Simulation summary

| Formula | Case | Theory | Result |
|---|---|---|---|
| gaseous Rh(OMe)3⁻ | doublet, anion of: trimethoxorhodium | ωB97X-D3(BJ) | shortest center-to-ligand Rh-O distance 1.942 Å; max. central atom-ligand distance d(Rh-O) 1.980 Å; smallest O–Rh–O bond angle 97 degrees; largest angle subtended at Rh by two O atoms 167 degrees |
| gaseous RhO(OH) | name: hydroxooxorhodium | ωB97X-D3(BJ) | shortest center-to-ligand Rh-O distance 1.659 Å; max. central atom-ligand distance d(Rh-O) 1.873 Å; angle O-Rh-O 141 degrees |
| gaseous Rh(hfac)(CO) | name: carbonyl(hexafluoroacetylacetonato)rhodium | ωB97X-D3(BJ) | shortest center-to-ligand Rh-O distance 1.993 Å; max. central atom-ligand distance d(Rh-O) 2.007 Å; centre-to-ligand Rh–C distance 1.861 Å; smallest C–Rh–O bond angle 90 degrees; largest ∠C–Rh–O 178 degrees; angle O-Rh-O 93 degrees |